- GePb7Sn8 in P-4, no. 81, -0.8% isotropic strain within the (110) plane: GGA-PBEsol near-Fermi-level density of states (DOS, window half-width ≈ 0.4 eV) 0.202 states/eV per atom, average of the two in-plane principal stresses (tension taken as positive) -0.505 GPa
- Ag2Li2S4Ti in Cm, no. 8: r²SCAN hole effective mass m_h* harmonically averaged over directions 2.369 m_e
- Co5Hf4Y in P4/mmm, no. 123: r²SCAN enthalpy of formation -0.3 eV/atom
- AsOF in Cc, +3% biaxial strain in the (100) plane: PET-OMat-S+D3(BJ) (machine-learned potential) cell volume per atom 18 Å3/atom
- PtSi4Ti2Zr in Pm, no. 6: HSE theoretical E_g 0.0 eV
- NiPdSe2 in Pnnm, no. 58: WC near-Fermi-level density of states (DOS, window half-width ≈ 0.2 eV) 0.556 states/eV per atom
- Ca5In4Sn in P4/mmm, no. 123: MACE-MPA-0 (machine-learned potential) cell volume per atom 29 Å3/atom
- F6IrPb in R-3, no. 148: r²SCAN lattice parameter along the a axis 5.299 Å, c-axis lattice parameter 15.42 Å, calculated density 6.819 g cm⁻³, mean nearest-neighbour distance 2.018 Å
- FeCo9Pt2 in P3m1, +3% biaxial strain in the (11-20) plane: HSE (remark: doubtful: the cells may be in different spin or electronic states, so their differences needn't come from the stated change) near-Fermi-level density of states (DOS, window half-width ≈ 0.4 eV) 0.314 states/eV per atom, spin polarization ratio near the Fermi energy -26.75 %, maximum local spin moment 3.171 Bohr magnetons
- BaClS in C2/m, no. 12: GGA-PBEsol theoretical E_g (direct) 2.342 eV
- wurtzite HgS in P63mc: vdW-DF3-opt1 θ_D from the mean sound velocity 151.4 K [measured: HgS (phase not stated): Debye temperature 152 K (calorimetric, extrapolated to 0 K)]
- Lu2Pt3Pd3 in Pmmm: GGA-PBEsol enthalpy of formation -1.0 eV/atom
- Au2BiCl6Tl in R-3, no. 148: r²SCAN effective mass of electrons 0.54 m_e
- Mg2Y3Sn in P-3m1, +1.2% biaxial strain in the (0001) plane: SevenNet-0 (machine-learned potential) cell volume per atom 28 Å3/atom
- S2Se2SnW in P-3m1, no. 164: SCAN near-Fermi-level density of states (DOS, window half-width ≈ 0.2 eV) 0.247 states/eV per atom
- Ir2PtNi in Cmcm: MACE-MPA-0 (machine-learned potential) enthalpy of formation 0.1 eV/atom
- O5TeTl4 in I4/m, no. 87: GGA-PBEsol enthalpy of formation -0.9 eV/atom
- Cl6Na2Os in R-3, no. 148: PBEsol+SOC (remark: doubtful) theoretical E_g 0.0 eV
- Cl2H5N in Imm2, no. 44, strained +1.8% in shear between [010] and [001]: r2SCAN+D3(BJ) (remark: doubtful) hole effective mass m_h* harmonically averaged over directions 1.713 m_e
- Ag2Cl4Zn in Aem2, no. 39: GGA-PBEsol cell volume per atom 25 Å3/atom
- Al2Ga6Sc in P6/mmm, no. 191: r²SCAN enthalpy of formation -0.1 eV/atom
- MoIr3 in P63/mmc, -1.5% uniaxial strain along [1-100]: HSE theoretical E_g 0.0 eV
- FeMoTi6 in I4/mmm, no. 139, uniaxially strained by +2.25% along [001]: r²SCAN near-Fermi-level density of states (DOS, window half-width ≈ 0.2 eV) 1.236 states/eV per atom, total energy per atom referenced to zero strain 2.999 meV/atom, applied uniaxial stress (σ > 0 for tension) 3.078 GPa
- CoCuIn6Pd8 in I4/mmm, no. 139: SOGGA near-Fermi-level density of states (DOS, window half-width ≈ 0.4 eV) 0.542 states/eV per atom, spin polarization ratio near the Fermi energy -34.12 %, maximum local spin moment 1.869 Bohr magnetons
- red lead (O4Pb3), +1% isotropic strain within the (100) plane: r²SCAN effective mass of electrons 0.39 m_e
- GeNiTa in Imm2, no. 44: SevenNet-0 (machine-learned potential) cell volume per atom 14 Å3/atom
- CrS in P63/mmc: LAK (remark: not the ground state) enthalpy of formation -0.9 eV/atom [measured: CrS (monoclinic, C2/c): formation enthalpy -155.65 kJ/mol (298 K)]
- La2Mo4O15 in P21/c, no. 14, +1% isotropic strain within the (001) plane: GGA-PBEsol total energy per atom referenced to zero strain 0.775 meV/atom, average of the two in-plane principal stresses (tension taken as positive) 0.855 GPa
- Co8TaW3 in P-4m2, no. 115: HSE theoretical E_g 0.0 eV
- Al8CoNiRh6 in I4/mmm, no. 139, +1.5% isotropic strain within the (001) plane: r²SCAN strain perpendicular to the (001) plane -1.079 %
- ordered TaTe1.75S0.25 in Pm, no. 6: rev-vdW-DF2 near-Fermi-level density of states (DOS, window half-width ≈ 0.4 eV) 0.558 states/eV per atom
- Ba2CoLiN in P4/mmm, no. 123, same cell size and shape as Ba2CoAgN: PET-OMat-S (machine-learned potential) elastic modulus C44 16.02 GPa, Poisson's ratio ν_H in the Hill approximation 0.335, polycrystalline longitudinal sound velocity 3.889 km/s, v_t (polycrystal) 1.936 km/s, θ_D from the mean sound velocity 222.8 K